Simulation summary

r2SCAN+rVV10 gives orthorhombic Ge2Sn5Si (No. 35) an electronic DOS in a window of about ±0.4 eV centered on the Fermi energy of 0.105 states/eV per atom. GAM predicts that tetragonal Y2MnZnC (No. 123) has a magnetic moment per atom of 0.6 μ_B/atom. r2SCAN+SOC gives monoclinic Zn3PBrI2 (No. 6) an atomic volume of 29 Å3/atom. optB86b-vdW gives tetragonal Ta2Si (No. 140) a theoretical band gap Eg of 0.0 eV. Experimentally, it has a band gap of 0 eV (metallic, no gap). r2SCAN-L predicts that Ti3Pt4 (I4/mmm) has an atomic volume of 16 Å3/atom. hybrid DFT (HSE06) gives orthorhombic AgAuCuVTe4 (No. 16) a theoretical lowest direct bandgap of 1.216 eV. hybrid DFT (HSE06) gives tetragonal BaSrPt (No. 107) a theoretical band gap Eg of 0.0 eV. DFT-PBEsol predicts that rhombohedral LaPdCuZn (No. 160) (biaxially strained by -3.6% in the (11-20) plane, cell otherwise fixed) has a min. optical phonon freq. at Γ (imag. as negative) of 94.03 1/cm. PET-OMat-S (machine-learned potential) gives tetragonal MgSr2Al7 (No. 115) a C44 of 26.42 GPa, a Poisson's ratio (Voigt–Reuss–Hill average) of 0.256, a longitudinal acoustic velocity (polycrystalline average) of 5.596 km/s, a polycrystalline transverse sound velocity of 3.206 km/s and a θD^el of 372.8 K. hybrid DFT (HSE06) predicts that RbLiZrF6 (P312) (remark: without LO-TO splitting) has a highest phonon wavenumber at q = 0 (without LO–TO splitting) of 582 1/cm. DFT (r2SCAN) gives tetragonal Mg3Cu2In (No. 123) (remark: doubtful: the k-mesh, or the interpolation on it, may be too coarse) a cell parameter a of 3.098 Å, a lattice constant c of 11.07 Å and a maximum distance from In to its first-shell neighbors of 3.219 Å. HISS predicts that In4GaAsSb4 (R3m) (at 1.5 GPa) (remark: doubtful) has a theoretical band gap Eg of 0.3 eV.